First-principles data

A C atom (bonded to 1 F at 1.42 Å and 3 Si at 1.87 to 1.89 Å; bonded to the added F; 0.9 Å into the 4H-SiC from the interface at the C face (000-1) of 4H-SiC) at a C dangling bond (backed by three Si) with added F (charge 0; 0.2 Å into the 4H-SiC from the interface at the C face (000-1) of 4H-SiC) in a stack of 4H-SiC slab with SiO₂-covered polar surfaces was studied in DFT-HSE06 (remark: one small model of the interface), where its IAO-derived net atomic charge q(C) in the ground state equals -0.51 e.